Zn2BeSi3As6 (C2, No. 5) was studied in r²SCAN, where its V/N equals 20.6 A^3/atom.